DFT results

- Zr3Nb2Ge3 (P63/mcm), neutral Zr-on-Nb antisite, 32-atom cell, from the pure elements: HSE06 (remark: doubtful: it includes the strain energy of another functional's geometry) E_form -0.28 eV